DFT results

Compound; Symmetry; Functional; Result
Au2BrCl; I41md; SevenNet-0 (machine-learned potential); "highest Γ-point phonon frequency of the simulation cell 281.5 cm^-1; mixing energy relative to AuCl and AuBr in the I41/amd structure -1.929 meV per atom"
hafnium scandium nitride (Hf3ScN4); Pm-3m; r2SCAN meta-GGA; "highest Γ-point phonon frequency of the simulation cell 511.4 cm^-1; mixing energy relative to HfN and ScN in the Fm-3m structure -53.82 meV per atom"